crystal & space group & system & theory & ΔE$_{sub}$ [eV] \\
\hline
tetragonal ZrTiPd$_{2}$Cu$_{2}$In$_{2}$ & No. 115 & Pb substitutional on In (14-fold site), 1/8 substitution & PET-OMat-S (machine-learned potential) & 0.8 \\